Simulation summary

CsRbBiF6 (P-31c)
functional: DFT (r2SCAN)
conduction-band effective mass: 28.00 m0

La<sub>7</sub>ReCl<sub>12</sub> (R-3)
functional: r²SCAN+rVV10
conduction-band effective mass: 2.10 m0

RbFeIO<sub>6</sub> (P312)
functional: DFT (r2SCAN)
conduction-band effective mass: 21.00 m0